Computed values

SbMe3 adsorbed on hydroxylated α-Al2O3(0001), with 15.3 bridging OH per nm² (coverage 0.73 per nm², intact) was studied in r2SCAN+rVV10, where its minimum nonbonded Sb(ads)···H(surf) distance equals 2.82 Å.